Computed values

Q: What does r2SCAN+SOC give for a N_i (q = 0) center in Y3N2 (R-3m, rhombohedral) (35-atom simulation cell)?
A: The density of electronic states g(E) within roughly 0.4 eV on either side of the Fermi level is 0.493 states/eV per atom.

Task: estimate the GGA-PBEsol result for a v_C (q = 0) center in Ti3Hf2C2N3 (R-3m, rhombohedral) (40-atom simulation cell).
Answer: density of electronic states g(E) within roughly 0.4 eV on either side of the Fermi level 0.331 states/eV per atom

Task: estimate the r2SCAN meta-GGA result for a Ca_i (q = 0) center in Ca3Mg8La (R3m, rhombohedral) (48-atom simulation cell).
Answer: density of electronic states g(E) within roughly 0.4 eV on either side of the Fermi level 0.659 states/eV per atom

Task: estimate the BEEF-vdW result for an In_Sb (q = 0) center (site 1 of 3) in ordered InAs0.25Sb0.75 (P3m1, trigonal) (32-atom simulation cell).
Answer: density of electronic states g(E) within roughly 0.4 eV on either side of the Fermi level 0.182 states/eV per atom

Task: estimate the r2SCAN meta-GGA result for a v_Ti (q = 0) center (site 1 of 2) in Ti3Ta2NbRu6 (I4/mmm, tetragonal) (24-atom simulation cell).
Answer: density of electronic states g(E) within roughly 0.4 eV on either side of the Fermi level 0.513 states/eV per atom

Task: estimate the HSE12s result for CuRhAl3 (P3m1, trigonal).
Answer: density of electronic states g(E) within roughly 0.4 eV on either side of the Fermi level 0.207 states/eV per atom

Task: estimate the r2SCAN meta-GGA result for a v_Nb (q = 0) center in NbPdGe (P-62m, hexagonal) (27-atom simulation cell).
Answer: density of electronic states g(E) within roughly 0.4 eV on either side of the Fermi level 0.598 states/eV per atom

Task: estimate the HSE06 hybrid DFT result for Mo substituting for Zr (site 4 of 4) in ZrTiN2 (P4mm) (12.5% Mo).
Answer: density of electronic states g(E) within roughly 0.4 eV on either side of the Fermi level 0.314 states/eV per atom